Mn6Co5Ge (Imm2)
functional: DFT-r2SCAN
rigidity modulus: 101 GPa
E-modulus: 250 GPa

Zr3Ga2 (P4/mbm)
functional: DFT-r2SCAN
rigidity modulus: 72 GPa
E-modulus: 179 GPa

Co2ZnB (C2/m)
functional: DFT-PBEsol
rigidity modulus: 81 GPa
E-modulus: 214 GPa

LaOS (Cmce)
functional: r²SCAN+rVV10
rigidity modulus: 44 GPa
E-modulus: 115 GPa

LiPr2(CN2)2F3 (C2/c)
functional: r²SCAN+rVV10
rigidity modulus: 44 GPa
E-modulus: 116 GPa

CaSc8In23 (P4/mmm)
functional: DFT-r2SCAN
rigidity modulus: 28 GPa
E-modulus: 73 GPa

Pt15OsSe16 (Fmm2)
functional: DFT-r2SCAN
rigidity modulus: 24 GPa
E-modulus: 67 GPa

TiAsTe (Immm)
functional: DFT-r2SCAN
rigidity modulus: 69 GPa
E-modulus: 164 GPa

TaVO5 (C2/c)
functional: r²SCAN+U
rigidity modulus: 41 GPa
E-modulus: 100 GPa

Zr2Sb2H (C2/m)
functional: r²SCAN+rVV10
rigidity modulus: 65 GPa
E-modulus: 160 GPa

Na2LiRhH4 (I4/mmm)
functional: DFT-r2SCAN
rigidity modulus: 26 GPa
E-modulus: 65 GPa

AgRhTe4 (P2/m)
functional: r²SCAN+rVV10
rigidity modulus: 26 GPa
E-modulus: 65 GPa

InSn4Te5 (R-3m)
functional: r²SCAN+rVV10
rigidity modulus: 24 GPa
E-modulus: 63 GPa

MgIrF6 (R-3)
functional: DFT-r2SCAN
rigidity modulus: 29 GPa
E-modulus: 66 GPa

(C5H9N4)(CH3O3S)·H2O (P-1)
functional: r²SCAN+rVV10
rigidity modulus: 4 GPa
E-modulus: 12 GPa

Ni4Cu5 (I4/mmm)
functional: DFT-PBEsol
rigidity modulus: 74 GPa
E-modulus: 196 GPa

PrCu2Ge2 (I4/mmm)
functional: DFT-r2SCAN
rigidity modulus: 61 GPa
E-modulus: 153 GPa

GdMoO4Cl (C2/m)
functional: DFT-r2SCAN
rigidity modulus: 21 GPa
E-modulus: 58 GPa

trivanadium pentoxide (P-1)
functional: r²SCAN+U
rigidity modulus: 92 GPa
E-modulus: 241 GPa

LuMg4Ga2 (Cmmm)
functional: DFT-r2SCAN
rigidity modulus: 31 GPa
E-modulus: 78 GPa

Ba3PbTa2O9 (P-3m1)
functional: DFT-r2SCAN
rigidity modulus: 49 GPa
E-modulus: 128 GPa

Ni13Al4Sb2Si2O28 (C2/m)
functional: r²SCAN+U
rigidity modulus: 61 GPa
E-modulus: 164 GPa

Ta7Ru6B8 (P6/m)
functional: DFT-r2SCAN
rigidity modulus: 168 GPa
E-modulus: 427 GPa

Sc3Ga2Ge3 (I4cm)
functional: DFT-r2SCAN
rigidity modulus: 40 GPa
E-modulus: 104 GPa

Sr2V5O9 (P4/mmm)
functional: DFT-PBEsol
rigidity modulus: 131 GPa
E-modulus: 325 GPa

NiMnP2O7 (C2)
functional: r²SCAN+U
rigidity modulus: 58 GPa
E-modulus: 152 GPa

hexagonal GST147
functional: DFT-r2SCAN
rigidity modulus: 17 GPa
E-modulus: 41 GPa

TiW3 (Fm-3m)
functional: DFT-r2SCAN
rigidity modulus: 89 GPa
E-modulus: 241 GPa

Cs2NbF6 (P-3m1)
functional: DFT-r2SCAN
rigidity modulus: 12 GPa
E-modulus: 31 GPa

MgAuZn2 (I4/mmm)
functional: DFT-r2SCAN
rigidity modulus: 40 GPa
E-modulus: 105 GPa

Sc7Ag2Te2 (Imm2)
functional: r²SCAN+rVV10
rigidity modulus: 35 GPa
E-modulus: 90 GPa

Sc3AlO (Pm-3m)
functional: DFT-r2SCAN
rigidity modulus: 70 GPa
E-modulus: 174 GPa